DFT results

## Nb₃GeC (Cmcm, No. 63)
r2SCAN results
electrons per atom (filled shells, C 2p): 3.2
band centre from the Fermi level (filled shells, C 2p): -4.45 eV

## Hf₃Zr₃ZnBi₂ (P6̄2m, No. 189)
r2SCAN results
electrons per atom (filled shells, Bi 6s): 1.5
band centre from the Fermi level (filled shells, Bi 6s): -11.85 eV
electrons per atom (filled shells, Bi 6p): 3.6
band centre from the Fermi level (filled shells, Bi 6p): -3.58 eV

## Ta₃Nb₂W (Imma, No. 74)
r2SCAN results
electrons per atom (filled shells, Ta 5d): 4.0
band centre from the Fermi level (filled shells, Ta 5d): -1.80 eV
electrons per atom (filled shells, Nb 4d): 4.3
band centre from the Fermi level (filled shells, Nb 4d): -1.73 eV
electrons per atom (filled shells, W 5d): 5.0
band centre from the Fermi level (filled shells, W 5d): -1.98 eV

## NaFeGe2O6 (C2/c)
r2SCAN+U results
electrons per atom (filled shells, O 2p): 5.1
band centre from the valence band top (filled shells, O 2p): -2.43 eV